Simulation summary

Experimentally, bulk SbI3 (R-3) has a band gap of 2.3 eV. A two-dimensional crystal of trigonal antimony(III) iodide (3 layers) was studied in HSE06 hybrid DFT, where its calculated band gap equals 2.62 eV.
Within HSE06 hybrid DFT, HfZrGeSnO8 (I-4) is found to have a calculated widest gap near the Fermi level of 5.283 eV and a calculated gap between filled and empty levels of 5.283 eV.
Zn4SnGeSi2O12 (R3) was studied in DFT (PBEsol), where its density equals 5.897 g/cm³, its mean distance to the nearest neighbour equals 1.891 Å, its lattice constant a equals 4.958 Å, its lattice constant c equals 27.81 Å, its mean distance from Ge to its 6 nearest neighbours equals 1.900 Å and its mean distance from Sn to its 6 nearest neighbours equals 2.036 Å.
Mg4SnSi3N8 (R3m) was studied in HSE06 hybrid DFT, where its calculated band gap equals 2.04 eV.
Ge4HfSn2SiO16 (P1) was studied in RPBE (remark: doubtful), where its hole mass (harmonic mean over directions) equals 5.545 m_e.
InGa2Sb3 (Cm) was studied in DFT (PBE) (remark: doubtful: it relaxed to a cell whose proportions differ from the given one's by over 8%; without LO-TO splitting), where its highest zone-center phonon equals 203 cm⁻¹.
The (110) facet of titanium mononitride (10.4 Å film) was studied in PW91 (remark: doubtful: it includes the strain energy of another functional's geometry), where its surface energy equals 2.83 J/m².
The (110) facet of TaNbRu2 (P4/mmm) (4.3 Å film) was studied in r2SCAN meta-GGA, where its work function equals 4.41 eV.
The (100) facet of Sc4YN5 (C2/m) (4.7 Å film) was studied in DFT (PBE), where its work function equals 3.81 eV.
Within SevenNet-0 (machine-learned potential), a C dopant on a N site (next to 2 In and 4 Sc) in Sc4InN5 (C2/m) (1 in 15) is found to have a substitution energy of 2.75 eV.
Within HSE06@PBE, the (101) surface of CdIn2Se4 (I-42m) (10.6 Å film) is found to have an ionization energy of 6.39 eV.
Within revTPSS, Ca3AsPO8 (R3m) (remark: doubtful: it includes the strain energy of another functional's geometry) is found to have a formation energy of -2.57 eV per atom.
Mn substituting for In in Hf3InN4 (Pm-3m) (1 in 4) was studied in DFT (PBEsol), where its substitution energy equals -2.67 eV.
Within HSE06 hybrid DFT, ScGe2SbTe5 (P3m1) is found to have a calculated widest gap near the Fermi level of 0.675 eV and a calculated gap between filled and empty levels of 0.675 eV.
Within DFT-LDA, a (010) surface slab of YScInN3 (about 7 Å thick (on the ordered crystal's own axes), with La for the outermost Y) is found to have a calculated band gap of 1.12 eV.
Br substituting for Te (next to 3 V) in WVS2Te2 (P3m1) (1 in 8) was studied in DFT-LDA (remark: doubtful: it includes the strain energy of another functional's geometry), where its substitution energy equals -1.17 eV.